crystal, space group, system, method, remark, result
NbAs, I41md, (110) surface, r²SCAN, -, specific surface energy 1.98 J m-2
Mg5TiO6, #157, no spin, r²SCAN, -, density ρ 3.92 g/cm³; cohesive energy Ec 5.41 eV atom⁻¹
Cs3BI6, #143, (01-11) facet, r²SCAN, -, specific surface energy 0.04 J m-2
Ca2SnI3, #156, -, r2SCAN+rVV10, the crystal is unstable, ΔE for release of solid I 2.00 eV per I atom
NaFeSe2, C2/c, -, r2SCAN+rVV10, -, total magnetic moment per atom 0.00 μB/atom
Fe3BeSi2, #164, -, r²SCAN, -, density ρ 6.60 g/cm³; decomposition energy ΔEd (compound minus competing phases) 44 meV per atom; cohesive energy Ec 4.73 eV atom⁻¹; DOS at EF 0.65 per eV per atom
Na2NiIn2O5, #160, -, r2SCAN+U, -, largest site-resolved magnetic moment 1.66 μB; spontaneous magnetization 0.00 T; energy advantage of parallel spin alignment over the best alternative arrangement -3 meV per magnetic atom
SrNiC, Cmce, -, r²SCAN, the magnetic order is undecided, total magnetic moment per atom 0.00 μB/atom
Y2MgSe4, C2/m, -, HSE, -, theoretical Eg (direct) 2.78 eV; theoretical band gap including spin-orbit coupling 2.29 eV
Mn3AlO6, #206, -, r2SCAN+U, -, V/N 10.0 Å3/atom
Ag2CuSbO4, #13, -, r2SCAN+rVV10, -, V/N 14.6 Å3/atom
NiNbO4, #12, -, r²SCAN, the magnetic order is undecided, largest site-resolved magnetic moment 0.95 μB; spontaneous magnetization 0.16 T; magnitude of the spin polarization at the Fermi level 100 %; energy advantage of parallel spin alignment over the best alternative arrangement 3 meV per magnetic atom
TaNb3Mn8AlSn3, #221, (3 1 0) facet, r²SCAN, -, specific surface energy 1.66 J m-2
CuTiO3, Cc, -, r2SCAN+U, -, density ρ 5.14 g/cm³; decomposition energy ΔEd (compound minus competing phases) 76 meV per atom
Ti2WMn2C2, #139, -, GGA-PBEsol, -, largest site-resolved magnetic moment 0.76 μB; spontaneous magnetization 0.23 T; magnitude of the spin polarization at the Fermi level 31 %; energy advantage of parallel spin alignment over the best alternative arrangement 18 meV per magnetic atom
CrFe2P3, #62, -, r²SCAN, -, V/N 12.1 Å3/atom